| formula | system | functional | remark | lower-bound value of the transition structure's imaginary frequency [cm-1] |
|---|---|---|---|---|
| bare AlN(10-10) slab | etch step *AlCl + Cl2(g) → *AlCl-Cl + Cl (on 1 Al), where Cl is shared with Al (Cl2 splitting its Cl-Cl bond; once the site has reacted with 1 Cl2), 0.93 nm² supercell | r²SCAN+rVV10 | the saddle covers only a later part of the step; so low a frequency is only rough | 63 |